{"formula": "Ca2CuSb", "sg": "I4/mmm", "xc": "PBEsol", "mean atomic volume [Å3/atom]": 24.6}
{"formula": "Sc2RuGeSi", "sg": "C2/m", "case": "(010) surface plane, 4.0 Å thick film", "xc": "HISS", "remark": "doubtful: it includes the strain energy of another functional's geometry", "surface energy per unit area [J m-2]": 2.15}
{"formula": "MoAl5", "sg": "R-3c", "xc": "MS-PBEl", "density of states within about 0.4 eV of the Fermi energy [states/eV per atom]": 0.253}
{"formula": "SrVZnF6", "sg": "P312", "xc": "HISS", "theoretical band gap [eV]": 3.98}
{"formula": "CoNiCuAl", "sg": "F-43m", "case": "germanium incorporated on the aluminum sublattice, 1-in-8 replacement", "xc": "PBEsol", "ΔE_sub [eV]": 0.12}
{"formula": "orthorhombic perovskite barium titanate", "case": "selenium incorporated on the titanium sublattice, 1-in-6 replacement", "xc": "PBEsol", "unit-cell edge length a [Å]": 4.030, "cell length b [Å]": 5.688, "unit cell dimension c [Å]": 5.729, "average nearest-neighbor distance at the 6-coordinate dopant site [Å]": 2.098, "atomic volume change ΔΩ/Ω0 [%]": 3.502}
{"formula": "MnBiO4", "sg": "I4_1/amd", "case": "(110) surface plane, 7.7 Å thick film", "xc": "r2SCAN", "surface energy per unit area [J m-2]": 0.54}
{"formula": "Ni3Sn-type Ni3In", "case": "platinum incorporated on the nickel sublattice, 1-in-18 replacement", "xc": "r2SCAN", "ΔE_sub [eV]": -0.56}